Calculations on the reaction Si2Cl6* → SiCl2SiCl3* + Cl* on Si-terminated IrSi(011) (axes b < a < c) precovered with 10.2 P per nm² (1.57 nm² cell) with harmonic transition-state theory on r2SCAN+rVV10//rev-vdW-DF2 (remark: the same calculation in rev-vdW-DF2 missed its lab check on clean surfaces' barriers; the saddle has no imaginary mode on a rigid slab; DFT didn't follow the whole path) yield a log₁₀ of the forward rate constant k_f (s⁻¹) at 200 °C of 4.8, a log₁₀ of the forward rate constant k_f (s⁻¹) at 300 °C of 6.1, a log₁₀ of the forward rate constant k_f (s⁻¹) at 400 °C of 7.1 and a log10 of the reaction probability per incident gas molecule at 300 °C of -6.1.

With r2SCAN+rVV10//rev-vdW-DF2, we obtain for the elementary step Pt(CH2CHCH2)* + O* → Pt(CH2CCH2)* + OH* on Pt(111) (remark: the same calculation in rev-vdW-DF2 missed its lab check) an E_act vs. separately adsorbed reactants of 1.49 eV.

With HSE06-D3(BJ)//r2SCAN+rVV10, we obtain for the reaction O-WF5* + H2O → O-WF4(OH)* + HF (co-reactant's ligand exchange; following O-H* + WF6 → O-WF5* + HF; the grafted W is bonded to one O of the surface) on hydroxylated α-phase Al2O3(0001) at 15.3 bridging OH per nm² (in-plane supercell area of 1.37 nm²) (remark: r2SCAN+rVV10 missed its lab check on barriers; other bonds change too) a reverse barrier from the adsorbed products of 1.19 eV.

Calculations on the TS for the abstraction Si(OCH3)4 + NH2 → Si(OCH2)(OCH3)3 + NH3 in the gas phase (doublet reaction channel) with ωB97X-D3(BJ) yield a d(C–H) of the breaking bond of 1.29 Å, a C–H Mayer BO (bond being broken) of 0.62, a N-H distance (forming bond) of 1.32 Å and a Mayer bond order of the forming N-H bond of 0.48.

With HISS, we obtain for a Si vacancy with added 4 H near the interface of HfO2 on Si(001) (interface 1 (HfO2 on the upper Si(001) face), 3.1 Å into the Si) (remark: one site in one model; shallow levels aren't counted; its depth differs with its charge) a stable charge state at the Si VBM of 2 e and a q at E_F = E_CBM of Si of 0.00 e.

Calculations on the H adatom on Si-terminated tetragonal MoSi2(112) at an initial O coverage of 7.3 nm⁻² (in-plane cell area 1.24 nm²) with rev-vdW-DF2 (remark: the surface itself rearranges; the layer rearranges into a lower form than its reference; may include a further rebuilding of the surface) yield a net Bader charge of the adsorbate of -0.45 e and a highest unscaled harmonic adsorbate frequency ω_max of 1523 cm⁻¹.

With hybrid DFT (HSE06), we obtain for Cl on O's site in amorphous In-Ga-Zn oxide (In:Ga:Zn = 2:1:1) (at an O site originally bonded to Ga at 1.84 Å, Zn at 1.86 Å, In at 2.14 Å) (remark: a learned potential made the glass; not checked against measurements; one site in one model; includes a lasting rearrangement of the glass) a Fermi level, counted upwards from the conduction band minimum, at which the ion takes two electrons and parts into a neutral O vacancy and a distant ion (charge +1) of 0.69 eV.

Calculations on HO2⁻ oxidation of the Si-Si bond in SiH3-SiH3, a cluster model of silicon, in water (6 additional explicit water molecules, 1 M etchant, stepwise oxidation) with ωB97M-V/C-PCM//B3LYP-D4 (remark: this method missed its lab check) yield a maximum Gibbs energy rise from the reactants or any minimum to a later transition state at 25 °C of 60.5 kJ/mol and a per-bond log10 TST rate (rate in s⁻¹) for 1 M etchant at T = 25 °C of 2.2.

Calculations on a Zn atom (with a share of the trapped electrons; neighbours O at 1.98, 2.06 and 2.15 Å; nearest metal Zn at 2.44 Å; 1.75 Å from the defect) at an O vacancy with one H 3.7 Å away (charge -1; as H on metal; the missing O was bonded to 4 Zn; the metals nearest to the vacant site are Zn at 1.3 Å, Zn at 1.7 Å, Zn at 1.7 Å, Zn at 2.8 Å and In at 3.3 Å) in amorphous InZnO_x (In/Zn = 1/3) with r2SCAN ΔSCF (remark: not checked against measurements; a learned potential made the glass; it may ionize in a larger cell; metals trap two of the electrons, and in HSE06 such forms are almost never as stable as charge +1; includes a lasting rearrangement of the glass; without the cell's charged background, about 0.2 eV higher per unit of positive charge) yield a Zn 2p binding energy relative to the average for zinc in the defect-free film of -0.31 eV.

With transition-state theory on r2SCAN+rVV10, we obtain for the reaction NMe2* → MeN=CH2* + H* (ligand's decomposition on a metal; following HNMe2 → NMe2* + H) on clean Co(0001) (A = 0.84 nm² per surface cell) a log₁₀ of the first-order rate constant for barrier crossing at 100 °C, in s⁻¹ of 5.6, a log₁₀ of the first-order rate constant for barrier crossing at 200 °C, in s⁻¹ of 7.2, a log₁₀ of the first-order rate constant for barrier crossing at 300 °C, in s⁻¹ of 8.2 and a log₁₀ of the first-order rate constant for barrier crossing at 400 °C, in s⁻¹ of 9.0.

With HSE06 ΔSCF, we obtain for a Ga atom (bonded to 1 Ga at 2.37 Å and 3 As at 2.48 to 2.50 Å; bonded to the added Ga; 6.3 Å into the Al0.25Ga0.75As from the interface) at Ga on As's site (charge -2; 5.0 Å into the Al0.25Ga0.75As from the interface) in a stack of fully strained Al0.25Ga0.75As epilayer on GaAs(001) (remark: atoms' shifts narrowly missed their lab check; one small model of the interface; the alloy is an ordered stand-in) a Ga 2p core-level shift relative to the same atom in the defect-free structure of -1.29 eV.

With RPBE on r2SCAN geometries, we obtain for vacancy-assisted iron migration in C1 Ti1 in Fm-3m (C-site substitutional–vacancy pair, vacancy also on the C site) (remark: the same calculation in r2SCAN missed its lab check; a lower path may be missing) an activation energy of diffusion at a fixed vacancy concentration of 1.68 eV.

Calculations on an O atom (bonded to 2 In and 1 Ga at 1.80 to 2.15 Å) in amorphous InGaO_x (In/Ga = 1/5) (defect-free quenched configuration #3) with LAK on r2SCAN geometries (remark: such values missed their lab check; a learned potential made the glass) yield a ¹⁷O C_Q of 4.80 MHz.

With PBEsol on HSE06 geometries, we obtain for vanadium on the magnesium site in B1 MgO (charge +1, spin 1, about D4h symmetry, nucleus: V with 6 O at 2.02 to 2.08 Å, part of the defect and with the most spin) (remark: not checked against measurements) a C_Q(⁵¹V) of 7.56 MHz.

With r2SCAN on r2SCAN+rVV10 geometries, we obtain for a free-standing (110) slab of polar orthorhombic (Pca21) ZrO2 with 8 cation layers (c as the polar axis, 3 O removed from each side per 37 Å² cell, 2 F added for every O removed) (remark: not checked against measurements; it may have no barrier to the lower form; only metastable) an E_surf (mean of both faces, relative to the crystal and free HF and H2O at 0 K) of -1.1 J/m², an energy above the monoclinic bulk (space group P21/c), with HF and H2O referenced to the free molecules at 0 K of -277.5 meV per cation and a size of the vacuum-level shift from one face to the other of 0.00 eV.

With hybrid DFT (HSE06), we obtain for an O vacancy near the o-HfO2(100)/a-SiO2 interface (distance from interface 2 into o-HfO2: 0.3 Å, site bonded to 2 hafnium and 1 silicon atoms) (remark: one site in one model) a total spin moment in charge state 0 of 0.00 μB and a shortest Si-Hf internuclear distance across the vacancy with the defect in charge state 0 of 2.97 Å.